Q: What does transition-state theory on rev-vdW-DF2//r2SCAN+rVV10 give for the reaction C8H18O3P* → C8H18O2P* + O* at a full inhibitor layer of octylphosphonic acid (bound by OctPO3H2 → PC8H18O3* + ½ H2; 5.4 per nm²) on clean (110) facet of W (1.48 nm² cell) (remark: r2SCAN+rVV10 missed its lab check on layers' densities and losses; an unconfirmed saddle; the products may lie far above their lowest places; the saddle covers only part of the step; with estimated vibrations)?
A: The log10(k_−1/s⁻¹) for the reverse step at 250 °C is 2.1.

Q: What does r2SCAN+rVV10 give for the reaction Hf(NMe2)4 → HfC8H24N4(H)* (in which the surface's O-H bond parts, with what it took from the surface in brackets; Hf(NMe2)4 = tetrakis(dimethylamido)hafnium) at a full inhibitor layer of dichlorodimethylsilane (bound by SiMe2Cl2 + H* → SiC2H6Cl* + HCl; 3.3 per nm²) on amorphous HfO2 surface bearing 6.7 OH groups per nm² (1.19 nm² cell) (remark: one patch of a glass that a learned potential made)?
A: The transition-state N–H distance (reacting atoms) is 1.41 Å and the transition-state O–H distance (reacting atoms) is 1.18 Å.

Q: What does RPBE//r2SCAN+rVV10 give for the reaction MoCl5 → MoCl4* + Cl* on bare cubic TaN(100), distorted (1.54 nm² cell) (remark: r2SCAN+rVV10 missed its lab check on barriers; a structure isn't fully relaxed; from a constrained structure, not a true saddle; its electronic state is in doubt; the ideal slab's distortion is peculiar to this cell)?
A: The saddle-point energy relative to the isolated reactants is -4.52 eV.

Q: What does transition-state theory on rev-vdW-DF2//r2SCAN+rVV10 give for bis(cyclopentadienyl)dimethylhafnium adsorbed on a full inhibitor layer of aniline (bound by aniline → C6H6N* + ½ H2; 5.4 per nm²) on clean (111) facet of Cu (1.48 nm² cell, gas at 10 Pa) (remark: not checked against measurements; with estimated vibrations)?
A: The log10 θ_mol,eq (fractional, non-reactive) at 250 °C is -10.5.

Q: What does rev-vdW-DF2//r2SCAN+rVV10 give for (cyclopentadienyl)tris(dimethylamido)hafnium adsorbed on hydroxylated α-cristobalite SiO2(101) (4.9 single silanols/nm²) (1.63 nm² cell) (remark: not checked against measurements)?
A: The energy of molecular adsorption, with negative values meaning bound is -1.00 eV.

Q: What does r2SCAN+rVV10 give for the reaction Hf(NMe2)4 → C8H23HfN4* + H* (by C-H scission; Hf(NMe2)4 = tetrakis(dimethylamido)hafnium) on clean (111) facet of Rh (0.99 nm² cell) (remark: crowded by its periodic images; r2SCAN+rVV10's magnetism here may be an artefact)?
A: The partial charge of the reacting Rh atom at the transition state from Bader analysis is 0.02 e, the partial charge of the reacting C atom at the transition state from Bader analysis is 0.26 e and the partial charge of the reacting H atom at the transition state from Bader analysis is 0.02 e.

Q: What does rev-vdW-DF2//r2SCAN+rVV10 give for the reaction MoF6 → MoF4* + F* + F* at a full inhibitor layer of acetic acid (bound by AcOH → C2H3O* + O* + ½ H2; 3.9 per nm²) on clean (110) facet of Mo (1.54 nm² cell) (remark: not checked against measurements)?
A: The final-state energy with products adsorbed, relative to reactants at infinite separation is -1.42 eV.

Q: What does rev-vdW-DF2//r2SCAN+rVV10 give for the reaction Ru(EtCp)(dmpd) → Ru(EtCp)* + dmpd* (Ru(EtCp)(dmpd) = (2,4-dimethylpentadienyl)(ethylcyclopentadienyl)ruthenium) on bare Co(0001) (0.84 nm² cell) (remark: not checked against measurements)?
A: The final-state energy with products adsorbed, relative to reactants at infinite separation is -2.00 eV.